Crystal; Space group; System; Theory; Remark; Result; observed
hexagonal TaSi; #194; at p = 3 GPa; DFT-LDA; doubtful; mean Fermi velocity 3.907 10⁵ m/s; -
Na2Li2TeSe3; P3m1; at 1.5 GPa; DFT (PBEsol); -; volume 22.1 Å³/atom; -
rutile TiO2; P42/mnm; -1.6% uniaxial strain along [001]; GFN1-xTB (tight binding); -; mean electron effective mass 1.13 m_e; unstrained TiO2 (anatase, I41/amd): electron mass 1 m_e (smallest effective mass, slightly oxygen-deficient)
cubic gallium(III) arsenide; -; -; DFT-LDA; -; mean electron effective mass 0.03 m_e; electron mass 0.068 m_e (zincblende)
tetragonal W2SeO9; #123; at p = 1.5 GPa; DFT (PBE); -; change in volume -0.768 %; -
tetragonal BaCaTi2O6; #123; +1.5% (001) biaxial strain; DFT (PBEsol); -; "lattice constant a 3.977 Å; lattice constant c 7.748 Å; density 5.003 g/cm³; mean distance to the nearest neighbour 2.110 Å; shortest distance from Ba to its first shell of neighbours 2.812 Å; longest distance from Ba to its first shell of neighbours 2.852 Å"; -
Ni; Fm-3m; -; TPSS; -; net magnetic moment 0.62 μB/atom; saturation moment per atom 0.606 μB (at absolute zero)
orthorhombic Cs2AuInCl6; #31; at p = 2 GPa; DFT (PBE); -; calculated band gap 0.98 eV; -